Computed values

* SnGeIn₄Se₈ [R3m, #160], neutral missing selenium atom (V_Se) (next to 3 In and 1 Sn), 28-atom cell, from the pure elements: PBEsol ΔE_f 0.78 eV
* cadmium sulfide CdS [R3m, #160], (11-20) face, 6.2 Å film: HSE06 calculated energy gap 2.84 eV; vs experiment: bulk CdS (P63mc): band gap = 2.4 eV (295 K)
* Au2Sn2Sb [Cmc21]: LDA density of states N(E) averaged over approximately E_F ± 0.4 eV 0.403 states/eV per atom
* indium gallium phosphide In₅GaP₆ [C2, #5], (100) face, 6.2 Å film: HISS calculated direct band gap 1.553 eV